Computed values

compound  space group  theory  remark  result
TiPt4Zn3  Pmma, No. 51  r²SCAN  -  ratio of the second-greatest to the greatest of the three principal plasma energies 0.99; share of sunlight that a flat surface absorbs 41 %; transmittance of daylight through a film 10 nm thick 21 %; plasmonic quality −ε1/ε2 at 633 nm 0.00; reflectance at 633 nm 54 %; contrast of the reflectance between polarisations at 633 nm 5 points
LiSn2Te3  Immm  r²SCAN+rVV10  -  ratio of the second-greatest to the greatest of the three principal plasma energies 0.76; share of sunlight that a flat surface absorbs 49 %; transmittance of daylight through a film 10 nm thick 19 %; plasmonic quality −ε1/ε2 at 1064 nm 0.00; reflectance at 1064 nm 36 %; contrast of the reflectance between polarisations at 1064 nm 6 points
Cu6SnGe  Pmm2  r²SCAN  -  ratio of the second-greatest to the greatest of the three principal plasma energies 0.86; share of sunlight that a flat surface absorbs 31 %; transmittance of daylight through a film 10 nm thick 22 %; plasmonic quality −ε1/ε2 at 633 nm 0.00; reflectance at 633 nm 51 %; contrast of the reflectance between polarisations at 633 nm 9 points
Y3IrO  Cmcm, No. 63  r²SCAN  -  ratio of the second-greatest to the greatest of the three principal plasma energies 0.97; share of sunlight that a flat surface absorbs 50 %; transmittance of daylight through a film 10 nm thick 38 %; plasmonic quality −ε1/ε2 at 633 nm 0.00; reflectance at 633 nm 45 %; contrast of the reflectance between polarisations at 633 nm 14 points
Hf2NiGe  P2_1/m, No. 11  r²SCAN  -  ratio of the second-greatest to the greatest of the three principal plasma energies 0.91; share of sunlight that a flat surface absorbs 46 %; transmittance of daylight through a film 10 nm thick 35 %; plasmonic quality −ε1/ε2 at 633 nm 0.08; reflectance at 633 nm 51 %; contrast of the reflectance between polarisations at 633 nm 6 points
ZrNiAl-type LaPdSn  -  r²SCAN  -  ratio of the second-greatest to the greatest of the three principal plasma energies 0.60; share of sunlight that a flat surface absorbs 46 %; transmittance of daylight through a film 10 nm thick 24 %; plasmonic quality −ε1/ε2 at 800 nm 0.00; reflectance at 800 nm 57 %; contrast of the reflectance between polarisations at 800 nm 5 points
Er4UC4  C2/m, No. 12  r²SCAN  -  ratio of the second-greatest to the greatest of the three principal plasma energies 0.77; share of sunlight that a flat surface absorbs 60 %; transmittance of daylight through a film 200 nm thick 0.00 %; plasmonic quality −ε1/ε2 at 555 nm 0.00; reflectance at 555 nm 42 %; contrast of the reflectance between polarisations at 555 nm 5 points
Ta2C  Pbcn  r²SCAN  -  ratio of the second-greatest to the greatest of the three principal plasma energies 0.94; share of sunlight that a flat surface absorbs 46 %; transmittance of daylight through a film 10 nm thick 24 %; plasmonic quality −ε1/ε2 at 633 nm 0.00; reflectance at 633 nm 51 %; contrast of the reflectance between polarisations at 633 nm 7 points
CaZn2  P63/mmc  r²SCAN  -  ratio of the second-greatest to the greatest of the three principal plasma energies 1; share of sunlight that a flat surface absorbs 30 %; transmittance of daylight through a film 10 nm thick 23.7 %; plasmonic quality −ε1/ε2 at 555 nm 0.62; reflectance at 555 nm 67 %; contrast of the reflectance between polarisations at 555 nm 2 points
ZrTa2N  P4/nmm, No. 129  r²SCAN  -  ratio of the second-greatest to the greatest of the three principal plasma energies 1; share of sunlight that a flat surface absorbs 38 %; transmittance of daylight through a film 10 nm thick 29 %; plasmonic quality −ε1/ε2 at 633 nm 0.47; reflectance at 633 nm 59 %; contrast of the reflectance between polarisations at 633 nm 12 points
Ta7W  R-3m  r²SCAN+rVV10  -  ratio of the second-greatest to the greatest of the three principal plasma energies 1; share of sunlight that a flat surface absorbs 33 %; transmittance of daylight through a film 10 nm thick 36 %; plasmonic quality −ε1/ε2 at 1064 nm 3.66; reflectance at 1064 nm 92 %; contrast of the reflectance between polarisations at 1064 nm 0 points
Ta6S  P-1, No. 2  r²SCAN  -  ratio of the second-greatest to the greatest of the three principal plasma energies 0.88; share of sunlight that a flat surface absorbs 42 %; transmittance of daylight through a film 10 nm thick 17 %; plasmonic quality −ε1/ε2 at 633 nm 0.00; reflectance at 633 nm 57 %; contrast of the reflectance between polarisations at 633 nm 3 points
MoN  P63/mmc  r²SCAN  -  ratio of the second-greatest to the greatest of the three principal plasma energies 1; share of sunlight that a flat surface absorbs 32 %; transmittance of daylight through a film 200 nm thick 0.00 %; plasmonic quality −ε1/ε2 at 555 nm 0.73; reflectance at 555 nm 62 %; contrast of the reflectance between polarisations at 555 nm 17 points
Mg2Pd3Sb  P-3m1, No. 164  r²SCAN  -  ratio of the second-greatest to the greatest of the three principal plasma energies 0.99; share of sunlight that a flat surface absorbs 39 %; transmittance of daylight through a film 200 nm thick 0.00 %; plasmonic quality −ε1/ε2 at 555 nm 0.16; reflectance at 555 nm 50 %; contrast of the reflectance between polarisations at 555 nm 6 points
CaScBi  I4/mmm, No. 139  r²SCAN  -  ratio of the second-greatest to the greatest of the three principal plasma energies 1; share of sunlight that a flat surface absorbs 64 %; transmittance of daylight through a film 10 nm thick 42 %; plasmonic quality −ε1/ε2 at 633 nm 0.00; reflectance at 633 nm 30 %; contrast of the reflectance between polarisations at 633 nm 1 points
D03 Fe3Ga  -  r²SCAN  -  ratio of the second-greatest to the greatest of the three principal plasma energies 1; share of sunlight that a flat surface absorbs 38 %; transmittance of daylight through a film 200 nm thick 0.00 %; plasmonic quality −ε1/ε2 at 555 nm 0.34; reflectance at 555 nm 58 %; contrast of the reflectance between polarisations at 555 nm 0 points
Ta6SiC3  P2_1/m, No. 11  r²SCAN  -  ratio of the second-greatest to the greatest of the three principal plasma energies 0.85; share of sunlight that a flat surface absorbs 43 %; transmittance of daylight through a film 10 nm thick 22 %; plasmonic quality −ε1/ε2 at 633 nm 0.00; reflectance at 633 nm 54 %; contrast of the reflectance between polarisations at 633 nm 5 points
Tb2MgGe2  P4/mbm, No. 127  r²SCAN  -  ratio of the second-greatest to the greatest of the three principal plasma energies 0.72; share of sunlight that a flat surface absorbs 53 %; transmittance of daylight through a film 10 nm thick 23 %; plasmonic quality −ε1/ε2 at 555 nm 0.00; reflectance at 555 nm 48 %; contrast of the reflectance between polarisations at 555 nm 7 points
Zr4CuAl  I422, No. 97  r²SCAN  -  ratio of the second-greatest to the greatest of the three principal plasma energies 0.88; share of sunlight that a flat surface absorbs 36 %; transmittance of daylight through a film 10 nm thick 20 %; plasmonic quality −ε1/ε2 at 633 nm 0.22; reflectance at 633 nm 60 %; contrast of the reflectance between polarisations at 633 nm 5 points
Ca6Bi3O  Cmc2_1, No. 36  r²SCAN+rVV10  -  ratio of the second-greatest to the greatest of the three principal plasma energies 0.60; share of sunlight that a flat surface absorbs 71 %; transmittance of daylight through a film 10 nm thick 46 %; plasmonic quality −ε1/ε2 at 633 nm 0.00; reflectance at 633 nm 31 %; contrast of the reflectance between polarisations at 633 nm 5 points
Ba12Ga3O4  Im-3  r²SCAN+rVV10  -  ratio of the second-greatest to the greatest of the three principal plasma energies 1; share of sunlight that a flat surface absorbs 53 %; transmittance of daylight through a film 10 nm thick 45 %; plasmonic quality −ε1/ε2 at 633 nm 0.00; reflectance at 633 nm 39 %; contrast of the reflectance between polarisations at 633 nm 0 points
LiY6Ni2  Immm, No. 71  r²SCAN  -  ratio of the second-greatest to the greatest of the three principal plasma energies 0.92; share of sunlight that a flat surface absorbs 43 %; transmittance of daylight through a film 10 nm thick 28 %; plasmonic quality −ε1/ε2 at 250 nm 0.442; reflectance at 250 nm 40 %; contrast of the reflectance between polarisations at 250 nm 4 points
Rh5Cu  P-3m1, No. 164  r²SCAN  -  ratio of the second-greatest to the greatest of the three principal plasma energies 1; share of sunlight that a flat surface absorbs 17 %; plasmonic quality −ε1/ε2 at 1064 nm 1.31; reflectance at 1064 nm 88 %; contrast of the reflectance between polarisations at 1064 nm 0 points
Hg8In  I4/mmm, No. 139  r²SCAN  -  ratio of the second-greatest to the greatest of the three principal plasma energies 0.98; share of sunlight that a flat surface absorbs 31 %; plasmonic quality −ε1/ε2 at 1550 nm 4.55; reflectance at 1550 nm 95 %; contrast of the reflectance between polarisations at 1550 nm 1 points
Pt2Si3  P6_3/mmc, No. 194  r²SCAN  -  ratio of the second-greatest to the greatest of the three principal plasma energies 1; share of sunlight that a flat surface absorbs 43 %; transmittance of daylight through a film 10 nm thick 35 %; plasmonic quality −ε1/ε2 at 633 nm 0.03; reflectance at 633 nm 46 %; contrast of the reflectance between polarisations at 633 nm 2 points
Sc2SnSb  R-3m, No. 166  r²SCAN  -  ratio of the second-greatest to the greatest of the three principal plasma energies 1; share of sunlight that a flat surface absorbs 49 %; transmittance of daylight through a film 200 nm thick 0.00 %; plasmonic quality −ε1/ε2 at 555 nm 0.00; reflectance at 555 nm 46 %; contrast of the reflectance between polarisations at 555 nm 4 points
MgIr2Sn2  P-3m1, No. 164  r²SCAN  -  ratio of the second-greatest to the greatest of the three principal plasma energies 1; share of sunlight that a flat surface absorbs 46 %; transmittance of daylight through a film 10 nm thick 27 %; plasmonic quality −ε1/ε2 at 633 nm 0.00; reflectance at 633 nm 40 %; contrast of the reflectance between polarisations at 633 nm 9 points
CaSb3O6  R-3, No. 148  r²SCAN  only rough, in a semimetal  ratio of the second-greatest to the greatest of the three principal plasma energies 0.98
V6MoMn  P4/mmm, No. 123  r²SCAN  -  ratio of the second-greatest to the greatest of the three principal plasma energies 1; share of sunlight that a flat surface absorbs 36 %; transmittance of daylight through a film 10 nm thick 15 %; plasmonic quality −ε1/ε2 at 633 nm 0.07; reflectance at 633 nm 62 %; contrast of the reflectance between polarisations at 633 nm 0 points
Sc6RhTe2  P-62m, No. 189  r²SCAN  -  ratio of the second-greatest to the greatest of the three principal plasma energies 0.54; share of sunlight that a flat surface absorbs 48 %; transmittance of daylight through a film 200 nm thick 0.00 %; plasmonic quality −ε1/ε2 at 555 nm 0.00; reflectance at 555 nm 42 %; contrast of the reflectance between polarisations at 555 nm 1 points
InAlBi2  I-42d, No. 122  r²SCAN  only rough, in a semimetal  ratio of the second-greatest to the greatest of the three principal plasma energies 0.99
Hf2Zn  I4/mmm, No. 139  r²SCAN  -  ratio of the second-greatest to the greatest of the three principal plasma energies 1; share of sunlight that a flat surface absorbs 47 %; transmittance of daylight through a film 10 nm thick 20 %; plasmonic quality −ε1/ε2 at 350 nm 0.21; reflectance at 350 nm 51 %; contrast of the reflectance between polarisations at 350 nm 3 points